Calculations on splitting of CH2NC* into CH2* + CN* on the mixed aluminum/rhodium-terminated RhAl(110) surface with optB88-vdW//rev-vdW-DF2 (remark: the same calculation in rev-vdW-DF2 missed its lab check) yield an activation barrier from the adsorbed reactant of 0.63 eV. Calculations on gaseous In(C5Me5) (name: (pentamethylcyclopentadienyl)indium) with ωB97M-V//ωB97X-D3(BJ) yield a change in the cation's energy on relaxing from the neutral's geometry of -0.43 eV.